OFR2 gives tetragonal YZrP2 (space group P4/mmm) a formation energy of -1.58 eV per atom.

DFT-LDA gives tetragonal In7PSb6 (space group I-4m2) a formation energy of -0.08 eV per atom.